First-principles data

| crystal | symmetry | case | theory | remark | static dielectric constant ε_0 | measured |
|---|---|---|---|---|---|---|
| Mg2BN2Cl | C2/c | - | r²SCAN | - | 7.7 | - |
| wurtzite GaP | - | - | GGA-PBEsol | doubtful | 12.3 | GaP (zincblende, F-43m): static permittivity 11.1 (300 K) |
| Al2Te5 | I4/m | - | GGA-PBEsol | - | 21.5 | - |
| In3AlP3As | Amm2 | +2.4% biaxial strain parallel to (010) | r2SCAN+D3(BJ)-ATM | doubtful | 12.5 | - |